rhombohedral Ge3 La8 Se5 (R-3m), S(Se) center (site 1 of 3), site fraction 1/10; SevenNet-l3i5 (machine-learned potential); ΔE_sub -0.3 eV
MoP (P3m1), K substituting for Mo, 1 in 18; PBEsol; ΔE_sub 5.4 eV
tetragonal Nb1 Rh1 (P4/mmm), Hf(Nb) center, site fraction 1/16; HSE06 (remark: doubtful); ΔE_sub -0.8 eV
beta-GaS, Mn(Ga) center, site fraction 1/16; PET-OMat-S (machine-learned potential) (remark: doubtful: it includes the strain energy of another functional's geometry); ΔE_sub 1.1 eV
tetragonal P2 Sc1 Ti2 Zr1 (I4mm), Cl(P) center (next to 4 Sc, 4 Ti and 1 Zr), site fraction 1/10; HSE06; ΔE_sub 2.0 eV
tetragonal Mo1 Pd1 Ti2 (P4/mmm), Hf(Mo) center, site fraction 1/8; MS0 (remark: doubtful: it includes the strain energy of another functional's geometry); ΔE_sub 0.8 eV
stannite Cu2HgSnSe4 (I-42m), Sn-site Re, substituted fraction x = 1/4; r2SCAN; ΔE_sub 2.1 eV
tetragonal Pd2 Ru1 Ta1 (P4/mmm), Zr(Ta) center, site fraction 1/8; HSE06 (remark: doubtful: it includes the strain energy of another functional's geometry); ΔE_sub -0.8 eV
tetragonal Ga1 Pt6 Y1 (P4/mmm), Pd(Pt) center (next to 2 Ga, 8 Pt and 2 Y), site fraction 1/24; PET-OMat-S (machine-learned potential); ΔE_sub 0.0 eV
K2NaCuF6 (Fm-3m), Au substituting for Cu, 1 in 4; GAM (remark: doubtful: it includes the strain energy of another functional's geometry); ΔE_sub 1.8 eV
monoclinic S8 Sn2 Ti1 Zr1 (P2/m), Te(S) center (next to 2 Sn and 1 Zr), site fraction 1/16; SOGGA11 (remark: doubtful: it includes the strain energy of another functional's geometry); ΔE_sub 0.5 eV
orthorhombic Ge2 Si1 Sn1 (Pmc2_1), Nb(Sn) center (site 2 of 2), site fraction 1/8; PBEsol (remark: doubtful); ΔE_sub 2.2 eV
ScPd5Te (P4/mmm), Br substituting for Te, 1 in 4; LDA (remark: doubtful: it includes the strain energy of another functional's geometry); ΔE_sub 1.1 eV
Mn5Si3-type Zr5Si3 (P6_3/mcm), Co(Si) center, site fraction 1/12; PBEsol (remark: doubtful); ΔE_sub 2.5 eV
Ca4Al3Si (Pmm2), Ga substituting for Si, 1 in 4; PET-OMat-S (machine-learned potential); ΔE_sub 0.2 eV
Cs3PoSe (P-6), As substituting for Po (site 2 of 2), 1 in 6; PBEsol; ΔE_sub 2.5 eV
SrAl4O7 (C2/c), Se substituting for Al (site 1 of 2), 1 in 8; LDA (remark: doubtful: it includes the strain energy of another functional's geometry); ΔE_sub 8.7 eV
orthorhombic Al1 In1 N4 Sc2 (Cmmm), Hf(Sc) center, site fraction 1/8; r2SCAN (remark: doubtful); ΔE_sub 0.7 eV
GaAlN2 (R3m), O substituting for N (next to 1 Al and 3 Ga), 1 in 16; SevenNet-0 (machine-learned potential); ΔE_sub -2.0 eV
tetragonal Hf1 Ni2 Si2 (I4/mmm), Ru(Hf) center, site fraction 1/5; r²SCAN+SOC (remark: doubtful: it includes the strain energy of another functional's geometry); ΔE_sub 3.0 eV
tetragonal Ag1 Co2 Ni1 (I4/mmm), Li(Ag) center, site fraction 1/9; r2SCAN; ΔE_sub -0.6 eV
NiAs-type PtSn (P6_3/mmc), Ir(Pt) center, site fraction 1/16; vdW-DF-cx (remark: doubtful: it includes the strain energy of another functional's geometry); ΔE_sub 0.7 eV
hexagonal Hf6 Rh1 Sn2 (P-62m), Nb(Hf) center (13-fold site), site fraction 1/18; r²SCAN+rVV10; ΔE_sub 0.5 eV
cubic Cu1 Pd1 Sc1 Sn1 (F-43m), Si(Sn) center, site fraction 1/8; r²SCAN+rVV10; ΔE_sub 0.2 eV